Calculations on Nb_3 on unpassivated Si(100) p(2×2) (buckled-dimer reconstruction) (lowest in energy among the flat-lying isomers) with r2SCAN+rVV10 (remark: may include a change of the surface itself; an atom lies within the surface; the flat form isn't level) yield a min. d(Nb–Nb), intracluster of 2.65 Å, a shortest distance to a surface Si atom of 2.54 Å, a cluster-projected net spin moment, Hirshfeld scheme of 0.7 μB and a cluster adhesion energy referenced to the unrelaxed gas-phase cluster in its supported shape (positive means bound) of 12.67 eV.
Calculations on In diffusion via vacancies in TiN [Fm$\bar{3}$m] (substitutional on the N site, paired with V_N) with RPBE on r2SCAN geometries (remark: not checked against measurements) yield a binding energy of the solute–vacancy pair (positive values mean binding) of 0.21 eV.
With r2SCAN on HSE06 geometries, we obtain for a Mo substitutional on Ti in rutile TiO$_2$ [P4$_2$/mnm] (charge +1, spin 1/2, about Cs symmetry, nucleus: O with 1 Mo at 1.79 Å and 2 Ti at 2.15 Å, 1.79 Å from the atom with the most spin) (remark: its structure isn't quite that of the measured centre; in a test radical the isotropic part was over 25% off the all-electron value) an isotropic hyperfine parameter a for ¹⁷O of 5.24 MHz and an anisotropic ¹⁷O hyperfine coupling constant b (A∥ = a + 2b) of 2.09 MHz.
With r2SCAN on HSE06 geometries, we obtain for the Mn-Sc pair (Mn$_{\mathrm{Ga}}$–Sc$_{\mathrm{Ga}}$) in wurtzite GaN (charge +1, spin 3/2, about Cs symmetry, nucleus: Ga with 4 N at 1.93 to 1.98 Å, 3.25 Å from the atom with the most spin, mean of 2 alike) (remark: the sign means little, as η is near 1) a ⁶⁹Ga quadrupolar coupling constant C$_Q$ of 8.50 MHz.
Calculations on a Zn atom (neighbours O at 1.96, 2.00 and 2.03 Å; H at 1.57 Å; nearest metal Zn at 2.72 Å; 1.57 Å from the defect) at an O vacancy with one H 2.3 Å away (charge +1; as H on metal; the missing O was bonded to 1 In, 1 Ga and 2 Zn; the metals nearest to the vacant site are Ga at 2.0 Å, Zn at 2.2 Å, Zn at 2.4 Å, In at 3.0 Å and Ga at 3.1 Å) in amorphous InGaZnO4 with HSE06 on r2SCAN geometries (remark: such values missed their lab check; a learned potential made the glass) yield a C_Q (e²qQ/h) of ⁶⁷Zn of -19.2 MHz and an asymmetry η$_Q$ of the quadrupole coupling tensor of 0.72.
With HSE06-D3(BJ)//r2SCAN+rVV10, we obtain for the reaction OH* + H2O2 → OOH* + H2O (surface group's replacement) on hydroxylated wurtzite ZnO(0001) with 5.6×10¹⁴ cm⁻² bridging OH groups (surface supercell of 1.08 nm²) (remark: not checked against measurements; the polar slab has an unscreened field; the product isn't quite the equation's) a reaction energy from separated reactants to separated products of -0.68 eV, a reaction energy excluding product desorption (separated reactants to adsorbed products) of -1.61 eV and an E$_{des}$ (product) of 0.93 eV.
With r2SCAN+rVV10, we obtain for anatase-phase TiO$_2$ with 1 Y substituted for Ti and 1 Li inserted interstitially in a cell of 16 formula units (lowest-energy config. found, stress σ = 0, s.g. P1) (remark: not checked against measurements) a smallest of the lattice parameters a, b and c of 3.813 Å, a second-longest unit-cell edge of 3.830 Å, a max(a, b, c) of 9.602 Å, a V per formula unit of 35.05 Å3 and a maximum atomic displacement from ideal positions of 0.33 Å.
Calculations on an O atom (neighbours Ga at 1.89 Å (which has 4 O), In at 2.22 Å (6 O), Zn at 2.25 Å (5 O), In at 2.46 Å (6 O), In at 2.54 Å (4 O); 3.01 Å from the defect) at an O vacancy (charge 0; the missing O was bonded to 1 In, 1 Ga and 1 Zn; nearest metals In at 1.8 Å, Ga at 2.5 Å, Zn at 2.6 Å, Zn at 2.7 Å and In at 3.3 Å) in amorphous InGaZnO_x (In/Ga/Zn molar ratio 3/2/1) with r2SCAN ΔSCF (remark: not checked against measurements; a learned potential made the glass; it may ionize in a larger cell) yield an O 1s BE shift vs. mean O BE of the defect-free film of -0.36 eV.
Calculations on the aqueous cleavage of the Ge-O bond of GeH2(GeH3)-OH (a cluster model of germanium) by acid hydrolysis with H3O⁺ (associative pathway, 3 additional explicit waters, etchant concentration 1 mol/L) with r2SCAN-D4/SMD//B3LYP-D4 (remark: this method missed its lab check; no saddle was found, so a constrained structure stands in for it) yield a ΔG‡(TS1) vs. separated reactants (Ge–O formation, 25 °C) of 30.8 kJ/mol and a G(TS2) − G(separated reactants) for the Ge–O bond-breaking step at 25 °C of 28.1 kJ/mol.
With HSE06 on r2SCAN geometries, we obtain for GaN:Bi (P63mc, [Bi] = 2.7×10²¹ cm⁻³, 6.25% of N sites) (without spin-orbit coupling, periodic arrangement of neutral dopant atoms, undoped bulk r2SCAN cell dimensions) (remark: not checked against measurements) a doped-to-undoped conduction band velocity ratio at the filling level for one electron per dopant, corrected for supercell band folding of 0.95, a fraction of spectral weight remaining in the unfolded conduction band at the one-electron-per-dopant filling level of 52 %, a Bi character of the CB (at E$_F$ for 1 e⁻ per dopant) of 0.5 % and a host CB weight on the substitution site before doping (at E$_F$ for one electron per dopant) of 4.1 %.
With PBEsol on HSE06 geometries, we obtain for a Si dangling bond (backed by two O and one Si) with added Cl (charge 0; 1.8 Å into the amorphous SiO2 from the interface; nearest its centre are Cl at 1.0 Å, Si at 1.0 Å and O at 2.1 Å) in a stack of film of SiO$_2$ on (110) Si$_{0.75}$Ge$_{0.25}$ fully strained to Si (remark: atoms' shifts narrowly missed their lab check; one small model of the interface) a defect-induced O 1s BE shift in the initial-state approximation (one atom, 3.4 Å from the defect center) of -0.12 eV, a defect-induced Si 2p BE shift in the initial-state approximation (one atom, 3.5 Å from the defect center) of 0.01 eV, a defect-induced ΔE$_B$(O 1s) (initial state, one atom 3.7 Å from the defect center, lower of 2 distinct values there) of -0.14 eV, a defect-induced O 1s core-level binding energy shift (initial-state approximation, single atom at 3.7 Å from the defect centre, higher-valued of 2 groups there) of 0.07 eV, a defect-induced Si 2p BE shift in the initial-state approximation (one atom, 3.7 Å from the defect center) of 0.07 eV and a defect-induced Si 2p BE shift in the initial-state approximation (one atom, 3.8 Å from the defect center) of -0.02 eV.
With r2SCAN-D4/SMD//B3LYP-D4, we obtain for Ga–P bond cleavage in Ga(OH)$_2$(H$_2$O)-PH$_2$ (a cluster model of GaP) by HF in aqueous solution (3 additional explicit water molecules, 1 M etchant, direct pathway without adduct formation) (remark: this method missed its lab check; the change with temperature is unreliable; the metal has fewer neighbors than in many solids, so may react far more easily than its film; the metal may hold too few waters; ωB97M-V's barriers on metals are below measured ones) a base-10 logarithm of the per-bond Eyring rate in s⁻¹ at 80 °C and an etchant concentration of 1 mol L⁻¹ of 3.4.
With ωB97M-V/SMD//B3LYP-D4 with no outer waters, we obtain for aqueous [Au(C3H2O4)(OH)(H2O)] (square planar, singlet, ligand bound by 2 carboxyl O; ligand, in any protonation state: malonate) a highest occupied molecular orbital (HOMO) energy of -10.512 eV, an ε$_{LUMO}$ (orbital may be diffuse) of -1.286 eV, a continuum solvation energy of -146.3 kJ/mol and a molecular electric dipole moment of 11.99 D.
With r2SCAN on HSE06 geometries, we obtain for interstitial W in alpha-Al2O3 [R-3c] (charge +2, spin 1, about S6 symmetry, nucleus: O with 4 Al at 1.86 to 2.00 Å, 3.3 Å from the atom with the most spin, mean of 6 alike) (remark: in a test radical the isotropic part was over 25% off the all-electron value) an isotropic hyperfine parameter a for ¹⁷O of 0.36 MHz and an anisotropic ¹⁷O hyperfine coupling constant b (A∥ = a + 2b) of -0.23 MHz.
With r2SCAN+rVV10 on rev-vdW-DF2 geometries, we obtain for an ordered monolayer of the phosphonic acid C18H39O3P (R-PO(OH)2 → RPO3H* + H*, R = octadecyl, H* on a surface anion) on bare β-Ga2O3(010) (2.91 molecules per nm², 2 per cell) (remark: this kind of calculation missed its lab check; such changes were mostly too negative; protons moved, so the layer isn't quite the equation's product; includes a rearrangement of the surface) a vacuum level shift ΔE$_{vac}$ on coating, excluding band bending of -1.03 eV.
With DFT-r2SCAN, we obtain for an O atom (bonded to 4 In; 3.95 Å from the defect) at an O vacancy holding two H (charge +2; as one H on metal and a hydroxyl; the missing O was bonded to 3 In; nearest metals In at 1.9 Å, In at 2.2 Å, In at 2.7 Å, In at 3.1 Å and In at 3.3 Å) in In-Zn-O in the amorphous phase (In:Zn at. ratio 5:1) (remark: not checked against measurements; a learned potential made the glass; without the cell's charged background, about 0.2 eV higher per unit of positive charge; with the core hole its sign may differ) an initial-state O 1s core-level binding energy shift relative to the O average in the defect-free film of 0.18 eV and an O 1s binding energy shift in the initial-state approximation, relative to the same atom without the defect of 0.23 eV.
Calculations on Rh(Me-amd)(CO)2 adsorbed on Rh(111) precovered with 1.9 Me-amd per nm² (1.57 nm² cell, Me-amd: N,N'-dimethylacetamidinate) with RPBE//rev-vdW-DF2 (remark: the same calculation in rev-vdW-DF2 missed its lab check on clean surfaces; a ligand is bound by another atom than usual; it binds differently on the clean surface) yield a ΔΔE_ads vs. clean surface (positive = weaker binding) of 0.97 eV.
With PBEsol on r2SCAN geometries, we obtain for Ir diffusion via vacancies in RhSi [Pnma] (from Ir_Si plus V_Si, ground-state pair has Ir moved to the Rh sublattice, lattice parameters b < a < c) (remark: not checked against measurements; activation energies built on it missed their lab check) a migration energy along [010] of 0.83 eV, an upper bound on the 3D migration barrier of 1.81 eV and a highest saddle-point energy for solute jumps, relative to the most stable solute–vacancy pair of 0.83 eV.
With r2SCAN+rVV10, we obtain for an isolated Zn atom on pristine Pnma-NiSi(010) (b < a, c) (remark: probably depends on the cell's size; the thin slab distorts; the surface is metastable, as it has a lower form) a nearest Si neighbor distance in the transition-state geometry of the most favorable hop of 2.32 Å, an elevation above the unadsorbed surface's outermost atom at the activated state of the easiest hop of 1.39 Å, a Bader charge in the transition state (TS) of the easiest hop of 0.17 e and an abs(μ$_{spin}$) on the adatom (Hirshfeld, easiest-hop saddle) of 0.00 μB.
With HSE06 ΔSCF on r2SCAN+rVV10 geometries, we obtain for a C atom (in C10H26MoN3O; bonded to N and 3 C; one of 2 alike) of the adsorbed product of the step O-Mo(NtBu)2(NMe2)* + H2O → O-Mo(NtBu)(NHtBu)(NMe2)(OH)* (earlier: Mo(NtBu)2(NMe2)2 binds at O-H and loses NMe2 as HNMe2) on α-cristobalite SiO$_2$(101) slab with single (Q3) silanols at a coverage of 4.9 nm⁻² (θ = 0.61 nm⁻²) (remark: not checked against measurements; the product may have lower forms) a core-level C 1s binding-energy shift (relative to C bonded to N and 3 C in gaseous Mo(NtBu)2(NMe2)2) of 0.69 eV.
With PBEsol on r2SCAN+rVV10 geometries, we obtain for an unsupported 6-cation-layer Hf$_{0.5}$Zr$_{0.5}$O$_2$ (101) slab cleaved from the tetragonal P42/nmc phase (indexed on a 3.6 × 3.6 × 5.2 Å cell, Hf and Zr in alternate planes, with 2 H2O taken up on each face, doped with 1 Ge for Hf per 45 Å² cell, dopants in the second cation layer at the face with the higher vacuum level before doping) (remark: the same calculation in r2SCAN+rVV10 missed its lab check) a Ge dopant segregation energy referenced to the mid-film position, negative for favorable segregation of -0.214 eV per Ge.
With optB88-vdW//rev-vdW-DF2, we obtain for the reaction Co(CH3CH(CH3)NCHCNCH(CH3)CH3)* → Co* + CH3CH(CH3)NCHCNCH(CH3)CH3* on Co/Si-terminated CoSi(100) precovered with 12.8 Si per nm² (A = 1.56 nm²) (remark: the same calculation in rev-vdW-DF2 missed its lab check on clean surfaces' barriers; the surface itself rearranges; the path may rise further; only an estimate, as no saddle converged) a forward activation barrier from the adsorbed reactant of 1.21 eV.
With r2SCAN+rVV10, we obtain for a shorted capacitor of monoclinic (P21/c) Hf0.5Zr0.5O2 (001) between Ni(001) electrodes (8 cation planes thick, ordered alloy, clamped to the polar phase's lattice, twofold axis a along the polar phase's long axis, fcc Ni strained to fit the film, abrupt single-domain model, planes counted from an interface, mean of both sides) (remark: not checked against measurements) a layer-averaged cation Bader charge (cation layer 1) of 2.50 e, a layer-averaged cation Bader charge (cation layer 2) of 2.66 e, a layer-averaged cation Bader charge (cation layer 3) of 2.66 e and a layer-averaged cation Bader charge (cation layer 4) of 2.66 e.
With ωB97M-V/SMD//B3LYP-D4, we obtain for the intermediate that forms as HCl cleaves the Ga–N bond of an aqueous GaF$_2$(H$_2$O)-NHGa(OH)$_2$(H$_2$O) cluster representing GaN (3 further explicit waters, etchant at 1 mol/L, its parts already together, a path on which the metal first binds the new group; at this point: with the bond whole and a new group other than water on the metal) a Ga-N Wiberg bond order (bond to the leaving group) of 0.52, a q$_{IAO}$(central Ga) of 1.23 e, a net atomic charge of the leaving N from IAO population analysis of -0.95 e and a Wiberg bond order (WBO) of the new gallium–chlorine bond of 0.81.
Calculations on a gain peak (mostly the wag of CH2 bonded to C and three Mo) in the infrared difference spectrum (after less before, reacting groups only, field normal to the surface, 20 cm-1 line width) of the step ZnEt2 → ZnEt* + Et* on clean Mo(110) (simulation cell of 1.1 nm²) with r2SCAN+rVV10 (remark: such values missed their lab check in r2SCAN+rVV10; the product may have lower forms) yield a harmonic frequency of 1194 cm⁻¹.
With DFT-r2SCAN, we obtain for Si on C's site next to vanadium (V, which isn't a vacancy) on Si's site in 4H-SiC [P63mc] (in its lowest form at each charge) (remark: not checked against measurements) an Ω$_{rel}$ for q = +1 with E$_F$ at the valence-band maximum of 15.3 Å3, a charge-state +1 relaxation volume, Fermi level pinned to the conduction band edge of 15.6 Å3, a slope of defect formation energy vs. (001) biaxial tensile strain, charge state +1, Fermi level at VBM of -563 meV/% and a strain sensitivity of the charged-state formation energy at the VBM, q = +1, uniaxial tensile stress along [100], signed per unit tensile strain of -225 meV/%.
Calculations on the BH$_3$* + Cl* → BH$_2$* + HCl* step on the (110) surface of W with harmonic transition-state theory on r2SCAN+rVV10//rev-vdW-DF2 (remark: the same calculation in rev-vdW-DF2 missed its lab check on barriers) yield a log₁₀(k$_1$/s⁻¹), forward step, per site with θ = 1 for each adsorbed reactant, T = 200 °C of -10.5, a log₁₀(k$_1$/s⁻¹), forward step, per site with θ = 1 for each adsorbed reactant, T = 300 °C of -5.9, a log₁₀(k$_1$/s⁻¹), forward step, per site with θ = 1 for each adsorbed reactant, T = 400 °C of -2.8 and a log10(k$_{rev}$/s⁻¹) at 300 °C, per site at unit coverages of 11.0.
Calculations on the second transition state in the aqueous cleavage of the Si-O bond of Si(OH)3-OC(O)CH3 (a cluster model of deposited SiO2) by H3PO4 (3 further explicit waters, etchant at 1 mol/L, associative path; at this point: Si-O breaks and 2 H transfers) with ωB97M-V/SMD//B3LYP-D4 yield a Si-O Wiberg bond order (bond to the leaving group) of 0.42, a q$_{IAO}$(central Si) of 1.90 e and a net atomic charge of the leaving O from IAO population analysis of -0.62 e.
With r2SCAN+rVV10, we obtain for GeO$_2$(110) (rutile, initially clean) following 1:2 O-to-Br exchange of 1.9 O/nm² (cell area 1.07 nm²) (remark: from a provisional projection; sensitive to the slab's thickness) an initial-state average ICOHP of the back bonds to O left unbroken, for surface Ge that gains 1 added Br neighbours of -5.55 eV and a mean ICOHP of the intact Ge–O back bonds after modification, for surface Ge bonded to 1 added Br of -5.47 eV.
With PBE0-D3(BJ)//ωB97X-D3(BJ), we obtain for the bimolecular gas-phase abstraction step Cl + SiH(CH$_3$)$_3$ → SiH(CH$_2$)(CH$_3$)$_2$ + HCl (remark: the same calculation in ωB97M-V missed its lab check on activation energies; the saddle lies below the separated products) an enthalpy of activation at 298 K (doublet pathway, from separated reactants) of -33.9 kJ/mol.
With r2SCAN ΔSCF on r2SCAN+rVV10 geometries, we obtain for a surface Si atom (bonded to Si and 4 Ti, and to Ti of the adsorbate; 0.1 Å below the adsorbate-free surface's top heavy atom; one of 2 alike) beside intact adsorbed TiBr4 on pristine C54 TiSi$_2$(001) (θ = 0.64 nm⁻²) (remark: its lab check passed, but had no case like this; the thin slab distorts; the surface is metastable, as it has a lower form; partly dissociated, with a bond stretched by over 18%) a Si 2p3/2 core-level binding energy relative to E$_F$ (calibrated against one experimental peak) of 98.97 eV, a Si 2p3/2 binding energy shift relative to the substrate peak of -0.01 eV, a Si 2p3/2 XPS shift due to initial-state effects, measured from the substrate's own peak of 0.00 eV and a final-state (screening) contribution to the Si 2p3/2 binding energy shift from the substrate line of -0.01 eV.
Calculations on the gas-phase abstraction Pt(CH3)2(cod) + NH2 → Pt(cyclo[CH2CH2CHCHCH2CHCHCH])(CH3)2 + NH3 (cod: 1,5-cyclooctadiene) with transition-state theory with Eckart tunneling on ωB97M-V//ωB97X-D3(BJ) (remark: not checked against measurements) yield a decadic logarithm of the fraction of reactive collisions in the infinite-pressure limit at 100 °C of -6.0, a decadic logarithm of the fraction of reactive collisions in the infinite-pressure limit at 200 °C of -5.6, a decadic logarithm of the fraction of reactive collisions in the infinite-pressure limit at 300 °C of -5.3 and a decadic logarithm of the fraction of reactive collisions in the infinite-pressure limit at 400 °C of -5.1.